DFT results

We ran r2SCAN+rVV10 on the TiN/Al$_{0.67}$Sc$_{0.33}$N/TiN stack in short circuit ((0001)-oriented wurtzite film, Ti-terminated (111) electrodes) (8 cation layers, zigzag-chain ordered alloy, rock-salt TiN lattice-matched to the film, abrupt monodomain, interfacial electrode metal plane at the top interface substituted by Ta, polarization directed away from the top interface) (remark: not checked against measurements; the electrode is strained by up to 5.6%; an electrode reconstructed) and found that its change in the top-interface n-type Schottky barrier height relative to the unmodified interface is -0.02 eV.